We ran derived from HSE06 and from the Bethe-Salpeter equation (on r2SCAN's bands) on CsAsS2O8 [P1, no. 1] and found that its spectral position EX of the lowest singlet exciton based on the HSE06 minimum direct gap and the exciton binding energy is 4.64 eV.